Cu(110) (clean surface), ordered monolayer of the carboxylic acid C7H6O2 (R-COOH → RCOO* + ½ H2, R = phenyl), coverage 3.19 molecules nm⁻², 2 per surface cell by r2SCAN+rVV10 on rev-vdW-DF2 geometries (remark: not checked against measurements; a thicker slab binds a little more weakly) → grafting energy per molecule from the vapour onto the ungrafted surface (favourable when negative) -1.80 eV